Computed values

DFT (r2SCAN) gives Ca₂WMoO₈ (No. 82) a computed direct band gap of 4.04 eV.

DFT (r2SCAN) gives Cs₂Te₂ (No. 55) a computed direct band gap of 1.40 eV.

hybrid DFT (HSE06) predicts that FeC6N2H6S2Cl2 (C2/c) has a computed direct band gap of 3.00 eV.

r²SCAN+U gives Ce₂AlVO₆ (No. 14) a computed direct band gap of 0.86 eV.